First-principles data

At the DFT (r2SCAN) level, Na3ScCl6 in R-3 shows a low-frequency dielectric constant of 7. According to DFT (PBEsol), ordered Mg0.2Zn0.2Cd0.6Te in P1 (remark: doubtful) has a low-frequency dielectric constant of 11. According to DFT (PBEsol), KNaLiVSe4 in I-4 (remark: doubtful) has a low-frequency dielectric constant of 12. According to DFT (PBEsol), LaYTa2O8 in P2 has a low-frequency dielectric constant of 18. At the DFT (PBEsol) level, AgAl2AsSe2 in I-4m2 (remark: doubtful) shows a low-frequency dielectric constant of 10. At the DFT (PBEsol) level, ordered Cd0.2Mg0.6Zn0.2S0.4Te0.6 in Cm (under biaxial strain of -0.8% in the (001) plane) (remark: doubtful) shows a low-frequency dielectric constant of 9. According to DFT (PBEsol), CsVOBr2Cl2 in C2 (remark: doubtful) has a low-frequency dielectric constant of 7. According to DFT (r2SCAN), Ag2LiInBr2Cl4 in P1 (on the lattice of Na2LiInBr2Cl4) has a low-frequency dielectric constant of 9. According to DFT (r2SCAN), Li2TlI3 in P-4m2 (under 2 GPa) has a low-frequency dielectric constant of 11. At the r2SCAN+D3(BJ) level, TeO3 in R-3c (+3% uniaxial strain along [0001]) shows a low-frequency dielectric constant of 13. At the DFT (PBEsol) level, GaAl3N2P2 in Pm (remark: doubtful) shows a low-frequency dielectric constant of 12. According to DFT (r2SCAN), LiAg2Ga3O6 in C2/m has a low-frequency dielectric constant of 11. At the DFT (PBEsol) level, RaCaSe2 in R-3m (using the RaPbSe2 cell parameters) shows a low-frequency dielectric constant of 15. At the DFT (PBEsol) level, Rb5AuO2Te in P4/mmm shows a low-frequency dielectric constant of 8. At the DFT (r2SCAN) level, ordered In0.5Sc0.5BN2 in I-42m shows a low-frequency dielectric constant of 18. According to DFT (r2SCAN), Li2GaBTe4 in I-4 has a low-frequency dielectric constant of 9. At the DFT (r2SCAN) level, SnPbO3 in R3 shows a low-frequency dielectric constant of 10. In experiments on SnPbO3 (phase not stated), the static permittivity is 12 (ceramic, 293 K, at 1 MHz). At the DFT (r2SCAN) level, sodium bisulfide in I4/m (under biaxial strain of +2.4% in the (001) plane) shows a low-frequency dielectric constant of 9. According to DFT (PBEsol), Mg2Cd2SeS3 in P1 has a low-frequency dielectric constant of 10. According to DFT (PBEsol), CaMg3Se4 in Cm has a low-frequency dielectric constant of 7. According to DFT (PBEsol), Zn6Ta3VO16 in Cm has a low-frequency dielectric constant of 12. According to DFT (r2SCAN), MgBe2Se3 in Cc has a low-frequency dielectric constant of 8. According to DFT (PBEsol), HgHfF6 in Fm-3m has a low-frequency dielectric constant of 7. According to DFT (LDA), RaSnO3 in Pm-3m (remark: doubtful: the k-mesh, or the interpolation on it, may be too coarse) has a low-frequency dielectric constant of 18.